Calculations on Ni6GaSi (space group P4/mmm) with DFT (r2SCAN) yield a site magnetic moment (max.) of 0.27 μB, a saturation magnetization of 0.17 T, an absolute value of the spin polarization at E_F of 74 % and an energy gain of the FM state over the most stable alternative spin configuration of 13 meV per magnetic atom.
With hybrid DFT (HSE06), we obtain for manganosite (MnO) a birefringence at 193 nm from the HSE06 band structure of 0.056 and a refractive index n at 193 nm from the HSE06 band structure of 2.59.
Calculations on Sr2Ga2GeO7 (space group P2_1) (temperature: 300) with hybrid DFT (HSE06) yield a κ_L along c at room temperature (HSE06, phonon BTE) of 2.06 W m-1 K-1.
With hybrid DFT (HSE06), we obtain for Li2BaSnTe4 (space group I-42m) a frequency of the highest optical mode at Γ calculated with the HSE06 hybrid functional, neglecting LO–TO splitting of 280 cm⁻¹, a band strength A of the most intense infrared absorption with the HSE06 hybrid functional of 652 km/mol per formula unit, a volume-normalized sum of all IR mode intensities calculated with HSE06 of 7.01 km/mol per Å³ and a HSE06-calculated ratio of the strongest infrared line's strength to the summed strength of all lines of 35 %.
With r²SCAN+rVV10, we obtain for MgCdGe2P4 (space group I-4) a bulk modulus K of 75 GPa.
When Cr2B (I4/mcm) is measured, the density is 6.53 g/cm³ (tetragonal). Calculations on Cr2B (space group I4/mcm) with revTPSS yield a ρ of 6.92 g/cm3 and a density of states at the Fermi level of 0.80 per eV per atom.
With DFT (r2SCAN), we obtain for the (331) surface of fluorite-type PtGa2 (space group Fm-3m) an E_surf of 1.11 J/m^2.
With DFT (r2SCAN), we obtain for the (01-14) facet of Ba3Pt2Zn2As4 (space group P-3m1) an E_surf of 0.59 J/m^2.
Calculations on Tm2SnTe (space group I4_1/amd) with Boltzmann equation in r²SCAN+rVV10 (remark: without scattering by electrons; metallic, and in good metals electrons carry most of the heat; the lattice part leaves out scattering by electrons, so may be too high) yield a highest-to-lowest directional ratio of lattice thermal conductivity κ_l at room temperature obtained by solving the BTE with r2SCAN force constants of 1.58, a lattice thermal conductivity along the least conductive direction at room temperature (BTE, r2SCAN) of 11.24 W m-1 K-1 and a r²SCAN+rVV10 κ_l,avg at room temperature of 15.6 W m-1 K-1.
Calculations on Cs6ReAs4 (space group P6_3mc) with r²SCAN+rVV10 yield a ρ of 4.68 g/cm3, a formation energy ΔE_cp relative to the most competing phases of 17 meV atom⁻¹, an E_coh of 2.78 eV atom⁻¹ and a density of states at the Fermi level of 0.42 per eV per atom.
Calculations on NbPSe (space group Immm) with DFT-PBEsol yield a formation enthalpy of -0.82 eV atom⁻¹.
Calculations on AgMg2GaSe4 (space group I-42m) with Boltzmann equation in r²SCAN yield a fraction of the phonon thermal conductivity carried by interband tunneling at room temperature (r2SCAN BTE) of 3.72 %, a highest-to-lowest directional ratio of lattice thermal conductivity κ_l at room temperature obtained by solving the BTE with r2SCAN force constants of 1.05, a lattice thermal conductivity along the least conductive direction at room temperature (BTE, r2SCAN) of 2.44 W m-1 K-1, a r2SCAN average phonon linewidth-to-frequency ratio at room temperature of 1.9 % and a Tr(κ_L)/3 at room temperature from DFT (r2SCAN) and the Boltzmann transport equation of 2.52 W m-1 K-1.